MgRhAuIn (P4mm, tetragonal) / DFT (r2SCAN) / Au-site V_zz -8.33 ×10²¹ V/m² / Au-site field-gradient asymmetry parameter 0.00 / Au quadrupolar coupling magnitude 110 MHz / max. NQR freq. (Au) 55.1 MHz
La2Ir3AuSn4 (P-4m2, tetragonal) / DFT (r2SCAN) / Au-site V_zz 6.43 ×10²¹ V/m² / Au-site field-gradient asymmetry parameter 0.00
CaAu3Ga (Pa-3) / DFT (r2SCAN) / Au-site V_zz -19.4 ×10²¹ V/m² / Au-site field-gradient asymmetry parameter 0.47
NiIrPt6 (I4/mmm) / r²SCAN+SOC / MAE/V -1.23 MJ/m³ / MAE -0.90 meV per magnetic atom
Ba3Pd8Au (R3m), 197Au Mössbauer spectrum / DFT (r2SCAN) / quadrupole splitting (QS) at the Au site -0.56 mm/s / Au-site V_zz -5.32 ×10²¹ V/m² / Au-site field-gradient asymmetry parameter 0.00
YScAu2Ga2 (P-3m1, trigonal), 197Au Mössbauer spectroscopy / DFT (r2SCAN) / quadrupole splitting (QS) at the Au site 2.68 mm/s / Au-site V_zz 25.2 ×10²¹ V/m² / Au-site field-gradient asymmetry parameter 0.00
AgRhIO6 (P-31c, trigonal) / hybrid DFT (HSE06) / calculated band gap 0.4 eV
Nb2PdS6 (C2/m, monoclinic), n-type conduction / HSE06+SOC / Seebeck coefficient α for a doping density of 1e+18/cm³ at 600 K -5 μV/K
Mn2Si(P2O7)2 (C2/c, monoclinic) / r²SCAN+SOC / MAE/V 0.0030 MJ/m³ / MAE 0.0025 meV per magnetic atom
tetragonal Sr2MgMoO6, Li_Mg, in the growth regime where the defect forms most readily / r²SCAN with HSE06 band edges / formation energy with the Fermi level at midgap 0.19 eV
KNiP3O9 (R3, rhombohedral) / r²SCAN+U / rms displacement of O along c at 298 K 0.095 angstrom / rms displacement of O perpendicular to c at 298 K 0.104 angstrom
Ga (010) in contact with lithium niobate-structured LiTaO3 (11−20) / r²SCAN+rVV10 (remark: this method failed a lab check: a work of adhesion's change between two substrates) / work of separation 0.70 J m⁻² / work of adhesion W_ad (at most 2γ_metal) 0.70 J m⁻²